Computed values

With r2SCAN ΔSCF on r2SCAN+rVV10 geometries, we obtain for a Hf atom (bonded to 4 O, and to O of the surface) of intact adsorbed Hf(OMe)4 on F/a-SiO₂ at 4.1 F atoms nm⁻² (adsorbed at a surface density of 0.69 × 10¹⁴ per cm²) (remark: not checked against measurements; one small patch, and a learned potential made the glass; the surface is metastable, as it has a lower form; at best metastable, as a reacted form is lower; less sure for a transition metal in a compound) a Hf 4f7/2 chemical shift referenced to Hf bonded to 4 O in gaseous hafnium(IV) methoxide of 1.00 eV, an initial-state part of the Hf 4f7/2 shift (relative to Hf bonded to 4 O in gaseous Hf(OMe)4) of 1.61 eV and a final-state (screening) part of the Hf 4f7/2 shift (relative to Hf bonded to 4 O in gaseous Hf(OMe)4) of -0.61 eV. Calculations on Ti_Si–S_C in 4H-SiC (4H polytype, charge 0, spin 1, on the quasi-cubic site of C and the quasi-cubic site of Si, about C3v symmetry, nucleus: Si with 4 C at 1.81 to 1.91 Å, 3.17 Å from the atom with the most spin, mean of 6 alike) with PBEsol on HSE06 geometries yield a ∫(ρ↑ − ρ↓) dV over the atom's Voronoi cell of 0.019 electrons. Calculations on C migration by the interstitial mechanism in MoP in P-6m2 (at the highest saddle for diffusion within the (001) plane, C next to 2 P and 2 Mo) with r²SCAN yield a lower vibrational energy ħω of C perpendicular to the migration path (host atoms fixed) of 74 meV and an energy ħω of the higher of the two C modes transverse to the diffusion path (frozen lattice) of 117 meV. Calculations on the third TS of aqueous Si–N bond scission by H₃PO₄ in SiF₃-N(SiH₃)₂ (a molecular model of silicon nitride) (6 further explicit waters, etchant at 1 mol/L, associative path; at this point: Si-N breaks) with ωB97M-V/SMD//B3LYP-D4 yield a Si-N Wiberg bond order (bond to the leaving group) of 0.21, an intrinsic atomic orbital partial charge on the central silicon atom of 2.06 e and an IAO partial charge of the leaving nitrogen atom of -1.15 e. Calculations on a freestanding 0.65-nm-thick (0001)-oriented thin film of Os in P6₃/mmc (3 atomic layers thick, top surface covered by an ordered hydrogen overlayer at 7.7 atoms nm⁻²) with r²SCAN yield a vertical distance of hydrogen above the slab's uppermost atom of 1.07 Å and a shortest H–Os adsorbate–substrate distance of 1.89 Å. Calculations on a germanium vacancy near the interface of HfO₂/SiO₂ on Si₀.₇₅Ge₀.₂₅(001) coherently strained to Si (1.7 Å into the Si0.75Ge0.25 from interface 4, the lower (001) face of Si0.75Ge0.25 against SiO2, at a site bonded to 4 Si, Fermi level at the VBM of Si0.75Ge0.25, against Ge) with HSE (remark: one site in one model; includes a wider rearrangement of the stack; the defect moves or rebonds away from this site; not checked against measurements) yield a ΔE_f, charge state 0 of 1.06 eV and a ΔE_f, charge state -1 of 2.34 eV. With HSE, we obtain for an In dangling bond (backed by two P and one O) with Si in place of the In near the interface of Al2O3 on In-terminated InP(001) (0.3 Å inside InP from interface 2, where its bottom cation-terminated (001) surface meets Al₂O₃) (remark: one site in one model; the defect moves or rebonds away from this site; a hybrid's energy for a metal is a doubtful reference; not checked against measurements) a passivation reaction energy (negative if exothermic) exchanging atoms with Si and tetragonal In (Fermi level at mid-gap of InP) of -0.24 eV. With optB88-vdW//rev-vdW-DF2, we obtain for Al(CH3CH(CH2)CH3)Cp adsorbed on Al-terminated D023-ZrAl3(110) (remark: the same calculation in rev-vdW-DF2 missed its lab check; some starts fell apart, so it may be short-lived) a formation energy referenced to solid Al and gas-phase CH₄ and H₂ of 6.88 eV. Calculations on a F_Se center in rhombohedral Bi₂Se₃ (Wyckoff position 6c, coordinated by 3 Bi at an average distance of 2.85 Å) with r2SCAN+rVV10 yield a shortest F–Bi bond length, q = +1 of 2.50 Å and an off-center displacement of F (charge state +1) of 0.89 Å. With RPBE ΔSCF on r2SCAN+rVV10 geometries, we obtain for an F atom (in F4Ta; bonded to Ta; one of 2 alike) of reacted TaF5 (split into F4Ta (on Si and Ti) and F (on Ti)) on bare, unpassivated (001) surface of the C54 polymorph of TiSi₂ (adsorbed at a surface density of 0.64 × 10¹⁴ per cm²) (remark: its lab check passed, but had no case like this; the thin slab distorts; the surface is metastable, as it has a lower form; other products may be lower) an E_B(F 1s) (E_F = 0, calibrated to one experimental line) of 684.56 eV. Calculations on the transition state of the gas-phase silylation Rh(hfac)(CO)2 + SiHCl3 → Rh(SiCl3)(CO)2 + Hhfac (singlet path, step 2 of 2; Hhfac: hexafluoroacetylacetone (enol), hfac: hexafluoroacetylacetonate) with ωB97X-D3(BJ) yield a rhodium–oxygen distance for the bond that the reaction cleaves of 2.02 Å, a MBO of the Rh–O bond that breaks in the reaction of 0.44, a hydrogen–silicon distance for the bond that the reaction cleaves of 2.57 Å, a MBO of the H–Si bond that breaks in the reaction of 0.05, a rhodium–silicon distance for the bond that the reaction forms of 2.30 Å and a Rh-Si Mayer bond order (bond formed by the reaction) of 0.91. Calculations on the N_Si–H complex near the Si(001)/Si₄O₅N₂ interface (located in Si, interface 1 at a distance of 2.1 Å) with HSE (remark: one site in one model; shallow levels aren't counted; the passivant doesn't stay bonded at the defect; includes a wider rearrangement of the stack) yield a stable charge state throughout the Si band gap of 0.00 e. Calculations on Ni on Ge's site in diamond-cubic Ge in Fd-3m (neutral) with r²SCAN (remark: rough, as its electronic state depends on the k-points) yield an on-site spring constant k_min of nickel in the most compliant direction of 9.5 eV/Å², an intermediate principal value of the onsite force-constant tensor Φ_ii of the nickel atom of 9.5 eV/Å² and a maximum principal value of the onsite force-constant tensor Φ_ii of the nickel atom of 14.1 eV/Å². With RPBE ΔSCF on r2SCAN+rVV10 geometries, we obtain for a Cl atom (bonded to S; one of 2 alike) of intact adsorbed SOCl2 on Ir(111)-(2×2)-O (θ = 1/4, fcc sites) (adsorbed at a surface density of 0.98 × 10¹⁴ per cm²) (remark: at best metastable, as a reacted form is lower) an E_B(Cl 2p3/2) (E_F = 0, calibrated to one experimental line) of 197.92 eV. With r2SCAN molecular dynamics, we obtain for the recoil ejection of Mg from the surface of F-modified MgO(100) (O → 2 F, 5.7 per nm²), initially bare (single MD trajectory, 13.92 eV outward normal recoil of Mg (3 Mg-O, 2 Mg-F surface bonds, depth 2.27 Å below the top atom), cell area 1.41 nm², 0 K) an increase in potential energy at t = 5.19 fs of 0.91 eV, an increase in potential energy at t = 10.67 fs of 2.83 eV, an increase in potential energy at t = 15.71 fs of 4.81 eV, an increase in potential energy at t = 22.75 fs of 7.11 eV, an increase in potential energy at t = 31.33 fs of 9.04 eV and an increase in potential energy at t = 39.81 fs of 10.18 eV. With r²SCAN, we obtain for Ge at the Σ5 (210)[001] symmetric tilt grain boundary in fcc Rh (substituting for Rh 1.1 Å from the boundary plane, one solute atom per 0.81 nm²) (remark: this method missed its lab check) a segregation energy ΔE_seg from a bulk Rh substitutional site (negative if bound) of -0.83 eV. Calculations on Hf(NEtMe)4 adsorbed on bare hexagonal La2O3(0001) (coverage 0.83 per nm², intact) with ωB97M-V//r2SCAN+rVV10 (remark: not checked against measurements) yield an E_ad (negative values indicate attraction to the surface) of -2.87 eV. With binary-encounter-Bethe (BEB) theory on G0W0 levels//ωB97X-D3(BJ), we obtain for gaseous Ga(NCO)3 (name: tris(isocyanato)gallium) (remark: this method missed its lab check) a maximum total electron ionization cross section σ_max of 15.8 Å². With DD-r2SCAN, we obtain for a vacancy of O next to interstitial H in monoclinic HfO2 in P21/c (on the O site with 3 Hf neighbours at a mean 2.08 Å, net spin 1 μB at charge 0 and 0 μB at charge -1, in a metastable form at charge -1) (remark: one charge is never the lowest (negative U); one vibration describes it poorly; the host also self-traps holes; such values missed their lab check) a full width at half maximum of the emission band at 0 K for hole capture at charge -1 of 0.46 eV. Calculations on wurtzite ZnO alloyed with Cd at 8.33% of the cation sites ((0001) layer biaxially strained by +3%, one Zn₄₄Cd₄O₄₈ quasirandom cell, no configurational averaging) with r2SCAN+rVV10 (remark: not checked against measurements) yield a √(C_33^D/ρ) of 5.68 km s⁻¹. Calculations on interstitial Ru in rhombohedral LaAlO3 in R-3c with r2SCAN with HSE06 band edges (remark: a lower state may be missing; less sure for a partly filled d or f shell; r2SCAN misplaces the host's 4f levels; an unsure finite-size correction; the host's gap may be too narrow) yield a (4+/3+) charge transition level above the VBM of 0.60 eV and a (4+/3+) charge transition level below the CBM of 4.72 eV. With r2SCAN+rVV10, we obtain for Mn_4 adsorbed on pristine CoSi₂(111) with an outermost Si-Co-Si trilayer (energetically preferred flat adsorption geometry) (remark: the flat form isn't level) a shortest Mn-Mn bond length in the cluster of 2.54 Å, a nearest-neighbor distance to a surface Si atom of 2.37 Å, a Bader charge transfer from the cluster to the support (positive when the cluster loses electrons) of 1.71 e, a net Hirshfeld spin moment of the cluster of 5.4 Bohr magnetons and an adhesion energy of the cluster to the support, without cluster relaxation energy (positive = attractive) of 13.27 eV. Calculations on an H atom (neighbours Zn at 1.67 Å (which has 3 O), Zn at 1.74 Å (3 O); nearest O at 2.90 and 2.92 Å) at an O vacancy holding one H (charge 0; as H on metal; the missing O was bonded to 1 Ga and 2 Zn; nearest metals Zn at 1.8 Å, Zn at 2.1 Å, Zn at 2.7 Å, Ga at 2.7 Å and Zn at 2.8 Å) in amorphous Ga-Zn-O with Ga:Zn = 1:5 with r²SCAN (remark: not checked against measurements; a learned potential made the glass; this form is never the stable one in HSE06) yield an isotropic hyperfine constant A_iso of ¹H of 8.2 MHz, a ¹H A-tensor principal value (smallest by absolute value) of 7.1 MHz, an A_mid(¹H) (hyperfine principal value of intermediate magnitude) of 7.7 MHz and a largest-magnitude eigenvalue of the ¹H hyperfine matrix of 9.7 MHz. Calculations on interstitial Au in zinc-blende BP in F-43m with DD-RSH-CAM (remark: a lower state may be missing; a charge may not be stable; this method missed its lab check on levels) yield a 0–0 transition energy for hole capture starting from charge state 0 of 1.42 eV, a reorganization energy for hole capture by the q = 0 defect of 0.35 eV, an avg. phonon energy (h⁺ capture at q = 0) of 30 meV, a lower bound on the HR factor for hole capture at charge 0 of 11.7, a classical barrier height E_b for nonradiative h⁺ capture at q = 0 of 0.81 eV and a free-to-bound emission peak (radiative hole capture, initial q = 0) of 1.07 eV. With HSE, we obtain for near-interface oxygen vacancy in a-ZrO₂/a-Al₂O₃ (mixed Al/Zr coordination (2 Al, 1 Zr), 0.1 Å inside a-Al₂O₃ from interface 1) (remark: one site in one model; this method missed its lab check) a Fermi contact coupling of 91Zr at the atom carrying the most spin, charge state +1 of -186.5 MHz. Calculations on the reaction O-H* + Zr(NMe2)4 → O-Zr(NMe2)3* + HNMe2 (first ligand exchange) on monoclinic ZrO₂(-111), hydroxylated with 2.3 nm⁻² terminal OH, 2.3 nm⁻² bridging OH and 2.3 nm⁻² H₂O (1.33 nm² simulation cell) with rev-vdW-DF2//r2SCAN+rVV10 (remark: not checked against measurements; other bonds change too) yield a ΔE_ads before reaction (negative if bound) of -1.18 eV, a reaction energy after desorption of the gaseous product, relative to the separated reactants of -1.57 eV and an E(adsorbed products) − E(separated reactants), before desorption of -1.40 eV. With optB88-vdW//rev-vdW-DF2, we obtain for the reaction WOF4(g) + 2 HCHO(g) → W(s) + CO2(g) + CO(g) + 4 HF(g) (remark: this method missed its lab check, putting depositions too far uphill) a ΔE_el for the reaction of 2.49 eV, a free energy change of the reaction at 200 °C, 1 bar of each gas of 0.61 eV, a free energy change of the reaction at 300 °C, 1 bar of each gas of 0.23 eV and a free energy change of the reaction at 400 °C, 1 bar of each gas of -0.16 eV. With r²SCAN, we obtain for MgZnO₂:F (space group Pmc2₁) with F substituting 6.25% of O, [F_O] = 2.6×10²¹ cm⁻³ (ordered alloy, periodic array of neutral dopants, site beside 2 Mg and 2 Zn, at the undoped r2SCAN lattice, site symmetry m, no spin-orbit coupling) (remark: the same calculation in HSE06 missed its lab check; another form is close in energy, and other methods may prefer it) a calculated change in E_g with doping (host-like valence edge to host-like conduction edge) of -0.116 eV. With r²SCAN, we obtain for an ordered substitutional alloy with O occupying 1/8 of the N sites in AlN in P6₃mc (wurtzite-derived Al₈N₇O supercell, neutral, symmetry lowered to Cm) a mean lattice parameter ⟨a⟩ (host-cell basis) of 3.089 Å, a ⟨b⟩ of the host's cell of 3.124 Å, a c_avg (host-cell basis) of 5.047 Å, a mean interaxial angle α in the host-cell setting of 88.09 deg, a mean interaxial angle γ of the host cell of 119.62 deg and an atomic magnetic moment of oxygen of 0.12 Bohr magnetons. Calculations on Zn interstitial in a-Y₂O₃ (+1 charge state, Fermi level at the middle of the gap, averaged over supercells using the most stable site in each) with r²SCAN (remark: not checked against measurements; a learned potential made the glass; the glass settled further in some cells) yield an E_sol (ref. bulk Zn) of 0.24 eV and a dissolution energy with respect to a free Zn atom of -1.24 eV. Calculations on the recoil ejection of MoS from the surface of S/Mo(110) at a coverage of 1.2 atoms/nm² (single trajectory, E_recoil = 10.77 eV, whole-group kick of MoS (shared ligands counted) outward along the surface normal, 10 Mo-Mo + 3 S-Mo anchoring bonds, Mo depth 1.66 Å below the highest atom, 0.84 nm² cell at 0 K) with r2SCAN molecular dynamics yield a polar ejection angle θ as the Mo clears the surface of 7 deg, an E_kin,∥(Mo) on clearing the surface of 0.00 eV, a kinetic energy in the slab upon escape of the molybdenum atom of 1.96 eV and a Δr_max of the slab atoms as the ejected Mo comes clear of 0.81 Å. Calculations on a Ta_Al center in corundum (Al₂O₃) (charge 0, spin 1, about C3 symmetry, nucleus: Al with 6 O at 1.84 to 1.98 Å, 3.57 Å from the atom with the most spin, mean of 3 alike) with HSE (remark: the isotropic part lacks core polarization) yield a smallest-magnitude principal component of A(²⁷Al) of 9.56 MHz, a ²⁷Al principal hyperfine constant A_ii (middle in magnitude) of 9.67 MHz and a largest-magnitude principal component of A(²⁷Al) of 11.8 MHz.